Computed values

Crystal; System; Functional; Remark; Result
a-In–Ga–Zn–O with cation ratio In:Ga:Zn = 1:3:6; "Ga atom (neighbours O at 1.82, 1.83, 1.87 and 1.87 Å; nearest metal Ga at 2.95 Å; 2.91 Å from the defect) at interstitial H (charge 0; as H on metal; nearest metals Zn at 1.8 Å, Zn at 1.8 Å, Ga at 2.9 Å, Ga at 2.9 Å and Zn at 3.2 Å)"; LAK on r2SCAN geometries; "a learned potential made the glass; the structure isn't a minimum in HSE06; this form is never the stable one in HSE06"; "net s spin on the atom (in its PAW sphere) -0.001 electrons; net p spin on the atom (in its PAW sphere) -0.002 electrons; net d spin on the atom (in its PAW sphere) 0.000 electrons"
one additional Ru atom in an sp²-bonded amorphous BN network; lowest-energy site per supercell, averaged over supercells; DD-PBE0 on r2SCAN geometries; "not checked against measurements; the glass is a bond-switching model; this method may prefer other sites"; "transition level above valence band (+2/+1) 1.08 eV; transition level above valence band (+1/0) 2.14 eV"
Si27C18O45H54 supercell representing low-k OSG (SiCOH) with 2 terminal methyls per 3 Si; reaction Si-O + HF → Si-F + H-O of one molecule with one Si-O bond, attack at the Si of one SiO3C1 unit, 1.64 Å bond picked for low saddle-point energy, leaving O shared by 2 Si with a bridging angle of 127°; rev-vdW-DF2 on r2SCAN+rVV10 geometries; "the same calculation in r2SCAN+rVV10 missed its lab check on reaction energies; the glass is a bond-switching model"; reaction energy (from the free gas and the empty glass, negative if favourable) -0.53 eV
6.25 cat.% Y + 3.12 cat.% Ce co-doped tetragonal Hf0.5Zr0.5O2 (P42/nmc) with compensating O vacancies on 1.56% of O sites; fully relaxed, single Zr15Hf14Y2CeO63 SQS; r2SCAN; "not checked against measurements; the tetragonal cell is distorted, and is tetragonal only on average"; mean optical permittivity 4.92